First-principles data

Compound & Space group & System & Functional & Remark & Result \\
\hline
2H-AuAlO2 & P63/mmc & (20-21) surface & r²SCAN+U+rVV10 & may be polar & surface formation energy 1.48 J/m2 \\
Lu3MgCo2 & P4/mmm, no. 123 & - & r²SCAN & - & minimum site-exchange energy of two unlike atoms 1.38 eV \\
Cd2ZnS3 & Cmc21 & - & evGW0 & - & calculated electronic band gap 2.92 eV \\
MnBe3 & P4/mmm & - & r²SCAN & - & bulk elastic modulus 123 GPa \\
MoNiP & Pnma & - & r²SCAN & - & enthalpy of formation -0.55 eV atom⁻¹ \\
ZrSnO3 & Pbam, no. 55 & - & HSE06 & without LO-TO splitting & maximum zone-center phonon frequency (no LO-TO splitting) 787 cm-1 \\
(310)-oriented In3GaSb4 surface & P-43m, no. 215 & - & r²SCAN+rVV10 & - & surface formation energy 0.72 J/m2 \\
(11-20)-oriented CdAlAsSe surface & R3m, no. 160 & - & RPBE & relaxed again to a volume 10% larger than its try's & E_ad of H using RPBE 0.66 eV \\
Zr3TiN4 & Cmmm, no. 65 & - & r²SCAN & - & enthalpy of formation -1.90 eV atom⁻¹ \\
Zn7Ni8VO16 & R-3m & - & r²SCAN+U & - & cell volume per atom 9.5 Å^3/atom \\
Ca3Pt3Ga & Cmcm, no. 63 & - & r²SCAN & - & cell volume per atom 21.9 Å^3/atom \\
Sr2SiS4 & Pnma, no. 62 & - & r²SCAN+rVV10 & - & total magnetic moment per atom 0.00 μB/atom \\